Calculated properties

| Compound | Space group | Method | Remark | Result |
|---|---|---|---|---|
| CdPb<sub>3</sub>S<sub>2</sub>Te<sub>2</sub> | P4/mmm | SCAN | doubtful | DOS near E<sub>F</sub> (about ±0.2 eV) 0.099 states/eV per atom |
| Sn<sub>2</sub>Si<sub>4</sub>C<sub>3</sub>Ge<sub>3</sub> | P3m1 | rev-vdW-DF2 | - | E<sub>form</sub> 0.39 eV atom⁻¹ |